Simulation summary

With r2SCAN, we obtain for CsC6O3NH4 in P21/c a position of the hole polaron level relative to the valence band edge of 1.72 eV and a self-trapping energy of the hole polaron of 0.57 eV.
With r²SCANh, we obtain for PdIn14Ge6S28 in P1, No. 1 a computed bandgap energy of 1.84 eV.
With a learned potential, on a structure that the potential relaxed and DFT didn't, we obtain for Ca10Rh8Te21 in P312, No. 149 a V_MLIP (MLIP-relaxed geometry, not DFT-relaxed) of 28.38 Å³ per atom, an energy of formation ΔE_f from a machine-learned interatomic potential at the geometry optimized with that potential rather than DFT of -1.078 eV per atom and an energy relative to competing phases from a machine-learning potential, on a geometry optimized with the potential but not with DFT of 115 meV/atom.
Calculations on Sc3Zr6Al2Ge6Te in Pmmn, No. 59 with r²SCAN+rVV10 yield a net spin moment of 0.00 μ_B/atom.
With r²SCAN+rVV10, we obtain for TlIn7P8 in R3m a formation energy of -0.10 eV per atom.
With r²SCAN+U, we obtain for Fe2RhO3(BO3) in Pm, No. 6 a ρ_calc of 5.08 g/cm3 and an E_compound − E_competing phases of 47 meV/atom.
With r2SCAN, we obtain for Ni2GaSi in P4/mmm a formation energy of -0.37 eV per atom.
With r2SCAN, we obtain for Mg2TaN3 in Fddd, No. 70 an electronic contribution to the dielectric constant from r2SCAN of 7.35.
With r²SCAN+rVV10, we obtain for Cu2GeTe3 in Cc a bulk modulus B_0 of 58 GPa.
With PBEsol, we obtain for Na2GeO3 in P3_1, No. 144 a formation energy of -1.76 eV per atom.
With r²SCAN+rVV10, we obtain for a (110)-oriented surface of Si2(CN2)N2 in Aea2, No. 41 (remark: perhaps lowered by a distortion) a surface energy per unit area of 1.57 J/m2.
With r2SCAN, we obtain for Ac3AlTe6 in P21212 a bulk modulus B_0 of 41 GPa.
With r²SCAN+U, we obtain for MnV2O7 in C2/c a highest magnetic moment on any atom of 2.56 μB, a saturation magnetisation μ_0M_s of 0.00 T and an energy advantage of parallel spin alignment over the best alternative arrangement of -6 meV per magnetic atom.
Calculations on CdBe3Te4 in Pmn21 with r²SCAN+rVV10 yield a ρ_calc of 5.39 g/cm3, an E_compound − E_competing phases of 30 meV/atom and an E_coh per atom of 3.32 eV per atom.
With r2SCAN, we obtain for ordered Ga0.2Al0.8P in P2_1, No. 4 a bulk modulus B_0 of 90 GPa.
With a learned potential (on structures that it relaxed and DFT didn't), we obtain for SrTa2O6 in I4/mmm (ion: Sr, by: vacancy, directions: 1) a MLIP migration energy for vacancy-mediated Sr diffusion along the most favorable pathway of 5.18 eV.